formula & space group & case & theory & remark & total spin moment per cell [μ_B] & highest spin moment of any atom [μ_B] \\
\hline
trigonal GST-147 & - & $\mathrm{Se_{Ge}}$, 1 out of 4 & r2SCAN+rVV10 & doubtful & 0.222 & 0.091 \\
Ba2ZnS3 & Pnma & neutral Zn vacancy, 48-atom cell & PBEsol & doubtful: the moment doesn't fit the electron count, so bands are partly filled on this k-mesh & 1.712 & 0.323 \\
In4P3Sb & P1 & Sn substituting for In (site 1 of 8), 1 in 16 & LDA & doubtful & 0.000 & 0.000 \\
Zn$_{3}$S$_{2}$Se & Cmc2$_{1}$ & $\mathrm{In_{Zn}}$ (site 3 of 3), doped with 16.7% indium & CAM-B3LYP & doubtful & 0.250 & 0.118 \\